formula, space group, case, functional, remark, result
PbGe3STe3, "Pm, no. 6", -, rev-vdW-DF2, -, mass density 6.291 g/cm3; mean nearest-neighbour distance 2.688 Å; a 4.513 Å; lattice parameter b 4.147 Å; interaxial angle β in the conventional cell 90.55 °; mean nearest-neighbour distance of Te 2.784 Å
BN, P-6m2, "sheet, 4 layers", rev-vdW-DF2, -, cleaving energy 0.39 J/m^2
ordered In0.5Ga0.5As(11-20), "P3m1, no. 156", 6.3 Å film, r2SCAN+D3(BJ), doubtful: it includes the strain energy of another functional's geometry, surface energy 0.68 J/m^2
Pd4Au3Ag2In3, Imm2, "(010) surface, 18.9 Å film", MACE-MPA-0 (machine-learned potential), -, surface energy 0.96 J/m^2